With HSE06 on r2SCAN geometries, we obtain for a Zn atom (bonded to 4 O at 1.88 to 2.20 Å) in amorphous InGaZnO4 of low density (5.53 g/cm³) (defect-free, quenched sample 2) (remark: such values missed their lab check; a learned potential made the glass) a nuclear quadrupole coupling constant C_Q of ⁶⁷Zn of 29.2 MHz.
Calculations on a Zn atom (bonded to 5 O; to 4 O without the defect; 3.34 Å from the defect) at an O vacancy (charge +2; the missing O was bonded to 2 In and 2 Zn; nearest metals In at 2.1 Å, Zn at 2.6 Å, Zn at 2.6 Å, In at 2.7 Å and Zn at 3.2 Å) in amorphous In-Zn oxide (In:Zn = 1:3) with r2SCAN meta-GGA (remark: such values missed their lab check; a learned potential made the glass; includes a lasting rearrangement of the glass) yield a nuclear quadrupole coupling constant C_Q of ⁶⁷Zn of 30.4 MHz and a quadrupolar asymmetry of 0.46.
With LAK on r2SCAN geometries, we obtain for a Zn atom (bonded to 5 O; 3.81 Å from the defect) at interstitial H (charge +1; as a hydroxyl; nearest metals Ga at 2.4 Å, Zn at 2.4 Å, Zn at 2.6 Å, Ga at 3.2 Å and Zn at 3.4 Å) in amorphous In-Ga-Zn-O (In:Ga:Zn = 1:3:6) (remark: such values missed their lab check; a learned potential made the glass) a nuclear quadrupole coupling constant C_Q of ⁶⁷Zn of -26.5 MHz.
With r2SCAN meta-GGA, we obtain for a Zn atom (bonded to 4 O and 1 H; to 4 O without the defect; 1.89 Å from the defect) at an O vacancy holding one H (charge +1; as H on metal; the missing O was bonded to 2 Ga and 1 Zn; nearest metals Zn at 1.9 Å, Ga at 1.9 Å, Ga at 1.9 Å, Ga at 3.2 Å and Ga at 3.4 Å) in amorphous In-Ga-Zn-O (In:Ga:Zn = 1:1:4) (remark: such values missed their lab check; a learned potential made the glass) a nuclear quadrupole coupling constant C_Q of ⁶⁷Zn of -15.5 MHz and a quadrupolar asymmetry of 0.42.
Calculations on a Zn atom (bonded to 4 O; 3.57 Å from the defect) at an O vacancy holding one H (charge -1; as H on metal; the missing O was bonded to 1 In, 1 Ga and 2 Zn; nearest metals Zn at 1.9 Å, Ga at 1.9 Å, In at 2.2 Å, Zn at 2.3 Å and Zn at 3.4 Å) in amorphous In-Ga-Zn-O (In:Ga:Zn = 5:1:6) with HSE06 on r2SCAN geometries (remark: such values missed their lab check; a learned potential made the glass; it may ionize in a larger cell; metals trap two of the electrons, and in HSE06 such forms are almost never as stable as charge +1) yield a nuclear quadrupole coupling constant C_Q of ⁶⁷Zn of 20.9 MHz.
Calculations on a Zn atom (bonded to 4 O and 1 H; to 5 O without the defect; 1.85 Å from the defect) at an O vacancy holding one H (charge -1; as H on metal; the missing O was bonded to 1 Ga and 3 Zn; nearest metals Ga at 1.6 Å, Zn at 1.6 Å, Ga at 2.0 Å, Ga at 3.2 Å and Ga at 3.3 Å) in amorphous In-Ga-Zn-O (In:Ga:Zn = 1:3:2) with r2SCAN meta-GGA (remark: such values missed their lab check; a learned potential made the glass; it may ionize in a larger cell; metals trap two of the electrons, and in HSE06 such forms are almost never as stable as charge +1) yield a nuclear quadrupole coupling constant C_Q of ⁶⁷Zn of -27.1 MHz and a quadrupolar asymmetry of 0.42.
Calculations on a Zn atom (bonded to 4 O; 3.83 Å from the defect) at an O vacancy (charge +2; the missing O was bonded to 3 In; nearest metals In at 2.5 Å, In at 2.5 Å, In at 2.5 Å, In at 3.3 Å and Zn at 3.4 Å) in amorphous In-Ga-Zn-O (In:Ga:Zn = 2:1:2) with HSE06 on r2SCAN geometries (remark: such values missed their lab check; a learned potential made the glass; includes a lasting rearrangement of the glass) yield a nuclear quadrupole coupling constant C_Q of ⁶⁷Zn of -25.4 MHz.
Calculations on a Zn atom (bonded to 4 O at 1.91 to 1.98 Å) (the lower in coupling of 2 such) in indium zinc oxide (amorphous, 1 In per 5 Zn) (pristine, quenched model 2) with LAK on r2SCAN geometries (remark: such values missed their lab check; a learned potential made the glass) yield a nuclear quadrupole coupling constant C_Q of ⁶⁷Zn of 12.9 MHz.
With HSE06 on r2SCAN geometries, we obtain for a Zn atom (neighbours O at 2.04, 2.04, 2.07 and 2.20 Å; H at 1.72 Å; nearest metal Zn at 2.86 Å; 1.72 Å from the defect) at an O vacancy holding two H (charge +2; as one H on metal and a hydroxyl; the missing O was bonded to 2 In and 2 Zn; nearest metals In at 2.0 Å, Zn at 2.1 Å, In at 2.7 Å, Zn at 3.3 Å and Zn at 3.4 Å) in indium zinc oxide (amorphous, 2 In per 1 Zn) (remark: such values missed their lab check; a learned potential made the glass) a nuclear quadrupole coupling constant C_Q of ⁶⁷Zn of -15.1 MHz and a quadrupolar asymmetry of 0.41.
Calculations on a Zn atom (bonded to 4 O; 3.74 Å from the defect) at an O vacancy (charge 0; the missing O was bonded to 1 In, 1 Ga and 2 Zn; nearest metals Ga at 1.6 Å, In at 1.7 Å, Zn at 2.4 Å, Zn at 2.5 Å and Zn at 3.5 Å) in amorphous In-Ga-Zn oxide (In:Ga:Zn = 4:1:1) with HSE06 on r2SCAN geometries (remark: such values missed their lab check; a learned potential made the glass) yield a nuclear quadrupole coupling constant C_Q of ⁶⁷Zn of 29.0 MHz.
Calculations on a Zn atom (bonded to 4 O at 1.94 to 2.03 Å) in amorphous In-Ga-Zn oxide (In:Ga:Zn = 3:2:1) (defect-free, quenched sample 1) with LAK on r2SCAN geometries (remark: such values missed their lab check; a learned potential made the glass) yield a nuclear quadrupole coupling constant C_Q of ⁶⁷Zn of 17.9 MHz.